Simulation summary

bare (100)-oriented germanium surface with asymmetric dimers in a primitive (2×2) pattern, surface Ge atom (bonded to 3 Ge, and to F of the adsorbate; 0.7 Å below the adsorbate-free surface's top heavy atom) beside intact adsorbed WF6, areal coverage of 0.78 per square nanometer / r²SCAN on r²SCAN+rVV10 geometries (remark: partly dissociated, with a bond stretched by over 18%) / Bader charge on Ge in the ground state 0.44 e / atoms-in-molecules (AIM) charge on Ge with the core vacancy present and its charge counted 0.24 e
substitutional Ge on the Ni site in amorphous Ni60Nb40, averaged over sites / r2SCAN meta-GGA (remark: a learned potential made the glass) / Bader charge on the Ge atom -0.66 e / Ge Bader volume 16.0 Å^3 / local moment on the Ge atom 0 Bohr magnetons / separation of the germanium atom from its closest neighbor 2.31 angstrom
interstitial Ge atom in organosilicate glass (SiCOH) with 25% CH2 bridges, q = 0, mean over supercells / r2SCAN meta-GGA (remark: the glass is a bond-switching model) / Ge Bader charge, initial configuration of migration 1.08 e / net spin moment at the start of migration 0.0 Bohr magnetons / NN distance of Ge (initial state, IS, of the migration path) 1.57 angstrom / host strain energy at the start of the migration path 6.30 eV
Si0.5Ge0.5(100)-p(2×2) (clean, asymmetric-dimer model), surface Ge atom (bonded to 3 Si, and to Ga of the adsorbate; 0.3 Å below the adsorbate-free surface's top heavy atom) beside reacted GaMe3 (split into C2H6Ga (on Ge) and CH3 (on Si)), areal coverage of 0.82 per square nanometer / r²SCAN on r²SCAN+rVV10 geometries (remark: one random arrangement of the alloy; other products may be lower) / Bader charge on Ge in the ground state -0.36 e / atoms-in-molecules (AIM) charge on Ge with the core vacancy present and its charge counted -0.93 e
TiB2 in P6/mmm, Ge migration by the vacancy mechanism, on Ti's site, paired with a vacancy of Ti / r2SCAN meta-GGA / Bader charge of Ge in the lowest-energy configuration 0.46 e / magnetic moment of Ge in the lowest-energy state 0 Bohr magnetons / relaxation volume in the lowest-energy state 3.7 Å^3 / shortest Ge-B distance in the lowest-energy state 2.00 angstrom / shortest Ge-Ti distance in the lowest-energy state 2.59 angstrom